First-principles data

According to r2SCAN+rVV10, a hexagonal strontium(10$\bar{1}$0)/trigonal CaMg$_{2}$Bi$_{2}$(10$\bar{1}$1) junction has a smallest cross-interface atomic separation of 3.17 Å and an interface dipole Δ of -0.363 eV.
According to r2SCAN+rVV10, a full-Heusler Co$_{2}$FeAl(110)/hexagonal chromium antimonide (10$\bar{1}$0) junction has a work of separation of 2.82 J/m^2, a smallest cross-interface atomic separation of 2.45 Å and a CPD of -0.204 eV.
According to HSE06+SOC, the junction between zinc selenide and In$_{x}$Ga$_{1-x}$P (x = 0.6875) on Ge$_{0.875}$Sn$_{0.125}$(110) has a VBM of ZnSe relative to In$_{0.6875}$Ga$_{0.3125}$P of -0.424 eV, a theoretical band gap E$_{g}$ of ZnSe of 2.10 eV and a theoretical band gap E$_{g}$ of In$_{0.6875}$Ga$_{0.3125}$P of 1.59 eV.
According to r2SCAN+rVV10 with HSE06 band edges, orthorhombic aluminum tantalate (001) on top of β-ThCl$_{4}$(101) has a VBM of AlTaO$_{4}$ relative to ThCl$_{4}$ of -1.01 eV and a CBM of AlTaO$_{4}$ relative to ThCl$_{4}$ of -1.10 eV.
At the r2SCAN+rVV10 level, a body-centered cubic molybdenum(100)/tetragonal yttrium phosphate (110) junction shows a smallest cross-interface atomic separation of 2.18 Å and an interface dipole Δ of 0.292 eV.
At the r2SCAN+rVV10 level, a tetragonal CoPt(001)/orthorhombic GeAsSe(001) junction shows a smallest cross-interface atomic separation of 2.31 Å and an interface dipole Δ of -0.506 eV.
At the r2SCAN+rVV10 with HSE06 band edges level, orthorhombic lanthanum yttrium oxide (001) on top of cubic indium arsenide (110) shows a VBM of LaYO$_{3}$ relative to InAs of -2.15 eV and a CBM of LaYO$_{3}$ relative to InAs of 3.92 eV.
At the r2SCAN+rVV10 with HSE06 band edges level, the cubic niobium nitride (100)/β-BeO$_{2}$H$_{2}$(001) contact (remark: this method failed a lab check: a barrier's change between two metals on one substrate) shows a Φ$_{Bn}$ of 1.57 eV and a Φ$_{Bp}$ of 6.03 eV.
At the r2SCAN+rVV10 with HSE06 band edges level, F-43m BeTe(110) on C2/c Ba2ZnO3(001), fit 2 shows a VBM of BeTe relative to Ba$_{2}$ZnO$_{3}$ of 2.19 eV and a CBM of BeTe relative to Ba$_{2}$ZnO$_{3}$ of 0.106 eV.
At the r2SCAN+rVV10 level, a trigonal silicon nitride (10$\bar{1}$0)/monoclinic strontium metaniobate (010) junction shows a work of separation of 1.75 J/m^2, a smallest cross-interface atomic separation of 1.63 Å and an interface dipole Δ of 1.40 eV.
According to r2SCAN+rVV10 with HSE06 band edges, WSSe on SnSe2 (remark: unreliable, as it has next to no gap; this method failed a lab check: barrier for holes) has a VBM of SnSe$_{2}$ relative to WSSe of -1.25 eV.
At the r2SCAN+rVV10 level, P-4m2 Si3Ge(110) [diamond structure (100)] on P4/nmm SnO(001) shows a work of separation of 1.04 J/m^2, a smallest cross-interface atomic separation of 2.53 Å and an interface dipole Δ of 0.900 eV.
According to r2SCAN, a film of LuPt on amorphous hafnium oxide (remark: a learned potential made the glass; this method failed a lab check: effective work function on HfO₂) has a gate electrode EWF of 3.54 eV.
According to r2SCAN+rVV10, the aluminum fluoride (11$\bar{2}$0)–titanium aluminide (101) interface has an interfacial distance of 1.65 Å.
At the r2SCAN+rVV10 level, Pm-3m BaMoO3(100) on Pa-3 PtP2(100) (remark: this method failed a lab check: work of separation) shows a work of separation of 1.98 J/m^2.
At the r2SCAN+rVV10 level, a hexagonal zirconium(0001)/rhombohedral sodium lutetium sulfide (10$\bar{1}$4) junction shows a smallest cross-interface atomic separation of 2.67 Å and an interface dipole Δ of 1.58 eV.